Calculated properties

Formula; Space group; Case; Method; Atomic volume [A^3/atom]
SrAs2O6; P-31m, No. 162; under 7.5 GPa; DFT (PBEsol); 11.9